Simulation summary

Compound; Symmetry; Case; Functional; Result
YScSb2; R-3m; -; r2SCAN; E_form -1.26 eV atom⁻¹
SnZnAg₂S₄; Pc, monoclinic; -; r2SCAN; cell volume per atom 23.0 Å³ per atom
AlPt₂TiCa; I4̄m2, tetragonal; -; r²SCAN-L; computed bandgap energy 0.00 eV
FeCr₃Mo₂; R3̄m, rhombohedral; +3% uniaxial strain along [11-20]; HSE06; computed bandgap energy 0.00 eV